Q: What does rev-vdW-DF2//r²SCAN+rVV10 give for the reaction O-H* + GaMe3 → O-GaMe2* + CH4 (first ligand exchange) on OH-terminated α-cristobalite SiO2(101), 4.9 single SiOH/nm² (periodic surface cell, 1.63 nm²) (remark: not checked against measurements)?
A: The precursor-state adsorption energy before reaction (negative = bound) is -0.64 eV, the reaction energy ΔE, separated reactants → separated products is -1.39 eV, the best-site reaction energy including product desorption, from separated reactants to separated products (best of the sites found) is -1.63 eV, the E(adsorbed products) − E(separated reactants), before desorption is -1.53 eV and the desorption energy of the gaseous product is 0.14 eV.

Q: What does HSE06-D3(BJ)//r²SCAN+rVV10 give for the reaction N-H* + AlBr3 → N-AlBr2* + HBr (first ligand exchange) on NH2/H-terminated AlN(10-10), with one NH2 per surface Al and one H per surface N (periodic surface cell, 0.93 nm²) (remark: not checked against measurements)?
A: The precursor-state adsorption energy before reaction (negative = bound) is -2.73 eV, the reaction energy ΔE, separated reactants → separated products is -1.30 eV, the best-site reaction energy including product desorption, from separated reactants to separated products (best of the sites found) is -1.87 eV, the E(adsorbed products) − E(separated reactants), before desorption is -2.81 eV and the desorption energy of the gaseous product is 1.51 eV.

Task: estimate the r²SCAN+rVV10 result for the reaction AlCl3(g) → AlCl2* + Cl* (dissociative adsorption) at two neighbouring atoms of a step's edge (bare Si and bare Si) on otherwise H-terminated 4H-SiC(000-1) with bilayer steps (periodic surface cell, 2.62 nm²) (remark: not checked against measurements; a structure isn't fully relaxed; its electronic state is in doubt).
Answer: precursor-state adsorption energy before reaction (negative = bound) -3.26 eV

Q: What does r²SCAN+rVV10 give for the etch step CHF3(g) → CHF2 (on 1 Au) + F (on 2 Au) (CHF3 breaking its C-F bond) on pristine Au(111) surface (1.16 nm^2 surface supercell) (remark: not checked against measurements)?
A: The adsorption energy of the unreacted molecule (negative = exothermic) is -0.22 eV and the reaction energy from the separated reactants to the product is 1.22 eV.

Task: estimate the r²SCAN+rVV10 result for the reaction N2H4 → NH2* + NH2* (dissociative adsorption) on pristine Rh(111) surface (periodic surface cell, 0.99 nm²) (remark: not checked against measurements; r2SCAN+rVV10's magnetism here may be an artefact).
Answer: precursor-state adsorption energy before reaction (negative = bound) -1.72 eV and reaction energy relative to the separated reactants -3.10 eV

Task: estimate the r²SCAN+rVV10 result for the reaction SiH2Cl2(g) → SiH2Cl* + Cl* (dissociative adsorption; the two halves go to the two atoms of one dimer) at whichever two nearby dimer atoms give the lowest path (bare Si and bare Si) on adsorbate-free Si(001)-(2×1) (periodic surface cell, 2.36 nm²) (remark: not checked against measurements).
Answer: precursor-state adsorption energy before reaction (negative = bound) -0.46 eV, reaction energy relative to the separated reactants -2.32 eV and energy of the product at the best site found, relative to the separated reactants -2.38 eV

Q: What does RPBE//r²SCAN+rVV10 give for the etch step *Ir + *OH + HBr(g) → *Ir-Br + H2O(g) (HBr turning OH into H2O; once the site has reacted with 1 HBr) on Ir(111), with a quarter layer of O in fcc hollows (2×2) (1.02 nm^2 surface supercell) (remark: not checked against measurements; the reference surface relaxed to a lower form)?
A: The adsorption energy of the unreacted molecule (negative = exothermic) is 0.01 eV, the overall reaction energy, separated reactants to separated products is -1.30 eV, the energy of the adsorbed products relative to the separated reactants, before desorption is -1.34 eV and the product desorption energy is 0.04 eV.

Task: estimate the rev-vdW-DF2//r²SCAN+rVV10 result for the reaction O-HfBr3* + H2O → O-HfBr2(OH)* + HBr (co-reactant's ligand exchange; following O-H* + HfBr4 → O-HfBr3* + HBr; the grafted Hf is bonded to two O and one OH of the surface) on hydroxylated monoclinic HfO2(-111) with 2.3 terminal and 2.3 bridging OH/nm² (periodic surface cell, 1.31 nm²) (remark: not checked against measurements).
Answer: precursor-state adsorption energy before reaction (negative = bound) -1.55 eV

Q: What does HSE06-D3(BJ)//r²SCAN+rVV10 give for the reaction NH2* + HCOOH → O2CH* + NH3 (surface group's replacement) on β-Si3N4(10-10) with 4.5 NH2 and 4.5 NH per nm² (1.32 nm² cell) (remark: not checked against measurements)?
A: The precursor-state adsorption energy before reaction (negative = bound) is -0.93 eV, the reaction energy ΔE, separated reactants → separated products is -0.48 eV, the E(adsorbed products) − E(separated reactants), before desorption is -0.90 eV and the desorption energy of the gaseous product is 0.42 eV.

Task: estimate the ωB97M-V//r²SCAN+rVV10 result for the etch step *TiCl + HCl(g) → *TiCl-Cl + H (on 1 O) (HCl splitting its H-Cl bond) on Cl-terminated rutile TiO2(110) with terminal and bridging chlorine coverages of 2.6 and 2.6 nm⁻², respectively (1.15 nm^2 surface supercell) (remark: not checked against measurements; includes the strain of a crowded layer; sensitive to the slab's thickness).
Answer: adsorption energy of the unreacted molecule (negative = exothermic) -0.57 eV

Q: What does r²SCAN+rVV10 give for the reaction Hf(NEtMe)4 → Hf(NEtMe)3* + NEtMe* (dissociative adsorption) on bare monoclinic ZrO2(-111) (periodic surface cell, 1.33 nm²) (remark: not checked against measurements; a more strongly bound state lies off this path)?
A: The precursor-state adsorption energy before reaction (negative = bound) is -3.46 eV.

Q: What does HSE06-D3(BJ)//r²SCAN+rVV10 give for the reaction GeH4(g) → GeH3* + H* (dissociative adsorption) at the two atoms of one dimer (bare Ge and bare Ge) on clean 2×1-reconstructed Si(001) with two top layers of Ge (periodic surface cell, 2.36 nm²) (remark: not checked against measurements)?
A: The precursor-state adsorption energy before reaction (negative = bound) is -0.46 eV and the reaction energy relative to the separated reactants is -1.74 eV.

Task: estimate the HSE06-D3(BJ)//r²SCAN+rVV10 result for the etch step CH2F2(g) → CH2F (on 1 O) + F (on 1 Al) (CH2F2 breaking its C-F bond) on Al2O3(0001) (α phase, clean surface) (supercell cross-section 1.37 nm²) (remark: not checked against measurements).
Answer: adsorption energy of the pre-reaction complex (negative if exothermic) -0.85 eV and reaction energy from separated reactants to product -2.02 eV

Q: What does HSE06-D3(BJ)//r²SCAN+rVV10 give for the etch step (*Ge)(*GeH)2GeH + HCl(g) → (*Ge)(*GeH)GeHCl + *GeH2 (HCl breaking the Ge-Ge chain bond) on Ge(110), with one H on each top Ge atom (1.36 nm² cell) (remark: not checked against measurements)?
A: The adsorption energy of the pre-reaction complex (negative if exothermic) is -0.18 eV and the reaction energy from separated reactants to product is 0.39 eV.

Task: estimate the HSE06-D3(BJ)//r²SCAN+rVV10 result for the etch step *Zn + *SH + HBr(g) → *Zn-Br + H2S(g) (HBr turning SH into H2S) on zinc-blende ZnS(110), with one H2S for each top Zn, a third of them split into SH and H (1.22 nm^2 surface supercell) (remark: not checked against measurements; the reference surface relaxed to a lower form).
Answer: adsorption energy of the unreacted molecule (negative = exothermic) -0.41 eV, overall reaction energy, separated reactants to separated products -0.57 eV and energy of the separated products relative to the separated reactants, at the most favourable site found -0.59 eV

Q: What does RPBE//r²SCAN+rVV10 give for the reaction H2S(g) → SH* + H* (dissociative adsorption; SH goes to the In atom and H to the P atom) at two bonded surface atoms (bare In and bare P) on bare InP(110) (slab area 1.47 nm² per cell) (remark: not checked against measurements)?
A: The energy of adsorption of the unreacted species (exothermic taken as negative) is -0.32 eV and the reaction energy relative to the separated reactants is -0.60 eV.